DFT results

r2SCAN gives CaPtGa3 (Cmcm) a hyperbolic spectral bandwidth Δ(ħω) of 0.00 eV and a mean interband ε″ (800–2500 nm) of 38.